{"formula": "Ag2AlGaS4", "sg": "No. 5", "xc": "PBEsol+D3", "remark": "doubtful: it includes the strain energy of another functional's geometry", "E_mix (ref. AgGaS2 and AgAlS2, both I-42d) [meV per atom]": 1.685}